* amorphous SiO2 with 4.1 OH per nm², etch step (*O)2Si(OH)2 + HF(g) → (*O)2SiF(OH) + H2O(g) (HF replacing OH), at a site where one Si atom starts bonded to O at 1.60, O at 1.63, O at 1.64, O at 1.64 Å, 1.45 nm² cell: ωB97M-V//r2SCAN+rVV10 (remark: r2SCAN+rVV10 missed its lab check on barriers; one patch of a glass that a learned potential made; one site of one small amorphous model; the surface is metastable, as it has a lower form) energy barrier from the adsorbed state 0.89 eV, ETS relative to the separated reactants 0.35 eV, reverse reaction barrier with the products still adsorbed 0.75 eV
* H-passivated Si(100)-2×1 with each dimer atom bonded to one H, reaction aniline → NHPh* + H* (by N-H scission, opening one of the surface's Si-Si bonds), 1.18 nm² supercell: rev-vdW-DF2//r2SCAN+rVV10 (remark: r2SCAN+rVV10 missed its lab check on barriers; the saddle covers only part of the step) reaction barrier from the adsorbed state 1.03 eV, apparent activation energy relative to the separated reactants 0.65 eV
* a-Al2O3 slab with 7.2 surface OH per nm², reaction SiMe3Cl → SiMe3* + Cl* (SiMe3Cl = chlorotrimethylsilane), 1.11 nm² supercell: ωB97M-V//r2SCAN+rVV10 (remark: r2SCAN+rVV10 missed its lab check on barriers; one patch of a glass that a learned potential made; the slab has a lower form) reaction barrier from the adsorbed state 1.10 eV, apparent activation energy relative to the separated reactants 0.35 eV
* Si(001)-(2×1)-H surface in which the nearest equivalent top-layer site not bonded to the reaction site holds one C atom, reaction H* + H* → H2(g) (recombinative desorption) at neighbouring atoms of two dimers in one row (Si-H and Si-H), 2.36 nm² surface cell: RPBE//r2SCAN+rVV10 (remark: r2SCAN+rVV10 missed its lab check on barriers) activation energy Ea 2.14 eV, reverse activation barrier measured from the adsorbed final state 0.05 eV, maximum uphill energy along the full pathway through desorption, from any state to any later one 2.14 eV
* H/Si(001)-(2×1), reaction SnH4(g) + H* → SnH3* + H2(g) (exchange with a surface group; the two bonds swap partners) at a surface Ge atom next to Si, 2.36 nm² surface cell: ωB97M-V//r2SCAN+rVV10 (remark: not checked against measurements) energy barrier measured from the adsorbed state 2.20 eV, TS energy vs. separated reactants 1.89 eV, reverse activation barrier measured from the adsorbed final state 2.59 eV, maximum uphill energy along the full pathway through desorption, from any state to any later one 2.20 eV
* GaN(10-10) surface with every top-layer Ga capped by one NH2 and every top-layer N capped by one H, reaction N-H* + Hf(NMe2)4 → N-Hf(NMe2)3* + HNMe2 (first ligand exchange), 0.99 nm² surface cell: r2SCAN+rVV10 (remark: this method missed its lab check on barriers) energy barrier measured from the adsorbed state 0.64 eV, TS energy vs. separated reactants -0.56 eV, reverse activation barrier measured from the adsorbed final state 0.55 eV, maximum uphill energy along the full pathway through desorption, from any state to any later one 0.64 eV
* clean Mo(110), reaction Ru(EtCp)(dmpd) → Ru(dmpd)* + EtCp* (Ru(EtCp)(dmpd) = (2,4-dimethylpentadienyl)(ethylcyclopentadienyl)ruthenium), 1.12 nm² supercell: optB88-vdW//r2SCAN+rVV10 (remark: r2SCAN+rVV10 missed its lab check on barriers; a higher saddle may lie on the way; crowded by its periodic images; the adsorbed molecule has a nearly broken bond) reaction barrier from the adsorbed state 1.80 eV
* amorphous Si3N4 with 4.3 NH2 and 4.3 NH per nm², reaction Mo(CO)6 → Mo(CO)5* + CO, 1.16 nm² cell: rev-vdW-DF2//r2SCAN+rVV10 (remark: r2SCAN+rVV10 missed its lab check on barriers; its edge-sharing tetrahedra may be unusually reactive; one patch of a glass that a learned potential made; the slab has a lower form) reaction barrier from the adsorbed state 1.07 eV, apparent activation energy relative to the separated reactants 0.66 eV